Within WC, TiMoC$_2$ in R$\bar{3}$m is found to have a DOS within ~0.2 eV of E$_F$ of 0.336 states/eV per atom and an average Fermi velocity of 5.240 10⁵ m/s.

Within LAK, Ta$_3$Nb$_2$C$_5$ in R$\bar{3}$m (remark: doubtful: it includes the strain energy of another functional's geometry) is found to have a formation enthalpy of -0.6 eV atom⁻¹.